First-principles data

[PET-OMat-S (machine-learned potential)] orthorhombic platinum monosilicide (space group Pnma, orthorhombic), bismuth substituting for platinum, 1-in-16 replacement: substitution energy = 4.5 eV
[PBEsol] Mg2La3Cd (space group Amm2, orthorhombic): density of states within about 0.4 eV of the Fermi level = 0.981 states/eV per atom
[BEEF-vdW] Co2TlSe2 (space group I4/mmm), (101) surface, 3.6 Å film (remark: doubtful): net moment = 0.3 μB per atom
[HSE06] Ta2Nb (space group I4/mmm), (100) surface, 11.5 Å film (remark: doubtful: it includes the strain energy of another functional's geometry): surface energy = 2.6 J/m²
[HSE06] Ca2GeS4 (space group Fddd, orthorhombic): lattice constant a = 7.583 Å, lattice constant b = 12.25 Å, lattice constant c = 15.12 Å, density = 2.657 g/cm³, mean distance to the nearest neighbour = 2.386 Å, shortest distance between two atoms = 2.214 Å [observed: Ca2GeS4 (orthorhombic, Pnma): density 2.66 g/cm³ (calculated from X-ray cell)]
[optB88-vdW] LiSbS (space group P21/m, monoclinic), bismuth substituting for sulfur, 1-in-8 replacement (remark: doubtful: it includes the strain energy of another functional's geometry): substitution energy = 3.2 eV
[r²SCAN] tetragonal SrCuO2, nitrogen substituting for oxygen, 1-in-16 replacement: density of states within about 0.4 eV of the Fermi level = 0.302 states/eV per atom
[HSE06] Ce2O2S (space group P-3m1), (11-20) surface, 7.8 Å film: largest spin moment on one atom = 0.909 μB
[r²SCAN] (11-20) ordered Cs1.5Rb1.5Bi surface (space group P3m1, trigonal), 16.1 Å thick layer: ionization potential = 2.2 eV
[r2SCAN+D3(BJ)] Hf4AuSnN2 (space group P-6m2, hexagonal): density of states within about 0.4 eV of the Fermi level = 0.330 states/eV per atom
[HSE03] Mg2C3 (dimagnesium tricarbide) (space group C2/m, monoclinic), (010) surface plane, 14.0 Å thick layer: calculated smallest direct gap = 2.446 eV
[r²SCAN] ordered Sn0.4Ge0.6 (space group I41, tetragonal), neutral tin-on-germanium antisite defect (next to 3 Ge and 1 Sn), Sn-rich environment, 30 atoms per supercell: defect formation energy = 0.1 eV
[HSE06] celestine (strontium sulphate) (space group Pnma, orthorhombic), (001) surface plane, 6.9 Å thick layer: surface energy = 0.4 J/m²
[HSE06] SbS2, bismuth substituting for sulfur (next to 1 Sb) in a sheet, 1-in-20 replacement (remark: doubtful: the cells may differ in a second way, such as a distortion that only some of them made, so their differences needn't come from the stated change): ionization potential = 5.2 eV
[PBEsol] Zr3O (space group P6322, hexagonal): energy of formation = -1.5 eV per atom
[r²SCAN] Hf8C3N3S2 (space group P-3m1), neutral N vacancy (site 2 of 2), 48-atom cell: mean outward shift of the defect site's first shell of neighbours = 0.039 Å, largest shift of a host atom = 0.061 Å
[PBEsol] La3YN4 (space group Pm-3m, cubic): calculated band gap = 0.0 eV
[HSEsol] Ca2Pt7GaP3 (space group I-4m2, tetragonal): density of states within about 0.4 eV of the Fermi level = 0.257 states/eV per atom
[PBEsol] ordered Ge0.25Si0.75 (space group Pm, monoclinic), antimony substituting for germanium (next to 3 Ge and 1 Si), 1-in-8 replacement: substitution energy = 0.8 eV
[HSE06] (101) Mg4HfAg5 surface (space group P4/mmm, tetragonal), 12.5 Å thick layer: work function = 3.8 eV
[r²SCAN] Mo2NiAl5 (space group P4/mmm, tetragonal), manganese substituting for molybdenum (next to 12 Al), 1-in-8 replacement: spin polarisation near the Fermi level = -34.46 %, largest spin moment on one atom = 3.104 μB
[r²SCAN] Y2RhSi3 (space group P63/mmc, hexagonal), tantalum substituting for yttrium (next to 12 Si), 1-in-8 replacement: substitution energy = 2.9 eV
[r2SCAN+D3(BJ)] W2N3 (space group P63/mmc): volume = 11 Å³ per atom
[BEEF-vdW] Yb2Ni12As7 (space group P-6, hexagonal): density of states within about 0.4 eV of the Fermi level = 0.616 states/eV per atom